The (001) face of LaYO2(O2) [P21/m] was studied in r2SCAN meta-GGA, where its surface energy equals 0.9 J/m2.
Al5As3Se2S [Pmm2] (carriers: both) was studied in PBEsol, with HSE06's band energies, where its μh (best axis, full matrix elements) equals 180 cm² V⁻¹ s⁻¹, its p-type weighted mobility μp(md*/m0)^(3/2) equals 97 cm² V⁻¹ s⁻¹, its hole transport lifetime τtr equals 20 fs, its absolute value of the Seebeck coefficient S at p = 10¹⁸ cm⁻³ (p-type, same model) equals 440 μV/K, its acoustic-phonon share of the inverse hole mobility 1/μh (nearest 5%) equals 15 % and its hole DOS effective mass from the HSE06 band structure equals 1.13 mₑ.